Simulation summary

unsupported 6-cation-layer HfO2 (001) slab cleaved from the monoclinic P21/c phase, bare 1×2 slab; r²SCAN+rVV10 (remark: not checked against measurements); mean d(M–O_2c) at the surface: 1.97 Å; Bader partial charge averaged over surface oxygen atoms bridging 2 cations: -1.23 e; mean d(M–O_3c) at the surface: 2.10 Å; Bader partial charge averaged over surface oxygen atoms bridging 3 cations: -1.32 e; mean d(M–O_4c) at the surface: 2.23 Å; Bader partial charge averaged over surface oxygen atoms bridging 4 cations: -1.38 e
freestanding (001)-oriented ZrO2 thin film 6 cation layers thick, cut from the ferroelectric orthorhombic Pca2_1 phase, P ∥ c, F⁻(ads) on the P+ face and H⁺(ads) on the P− face, 1 of each per 27 Å² cell; r²SCAN+rVV10 (remark: not checked against measurements); avg. O bond length (O CN = 2, negative polar face): 2.01 Å; average partial charge (Bader) of O with cation coordination number 2 at the negative polar surface: -1.24 e; avg. O bond length (O CN = 3, negative polar face): 2.18 Å; average partial charge (Bader) of O with cation coordination number 3 at the negative polar surface: -1.35 e; mean distance from OH to its 2 neighboring cations at the surface with negative polarization charge: 2.19 Å; mean Bader charge on OH bonded to 2 cations at the negative polar face: -0.68 e
freestanding Hf0.5Zr0.5O2 membrane with (101) faces and 7 cation layers, derived from the centrosymmetric Pbcn polymorph, bare slab with cations ordered in alternating Hf and Zr planes, Miller indices for a 4.9 × 5.7 × 5.2 Å cell; r²SCAN+rVV10 (remark: not checked against measurements); mean d(M–O_2c) at the surface: 2.01 Å; Bader partial charge averaged over surface oxygen atoms bridging 2 cations: -1.26 e; mean d(M–O_3c) at the surface: 2.14 Å; Bader partial charge averaged over surface oxygen atoms bridging 3 cations: -1.32 e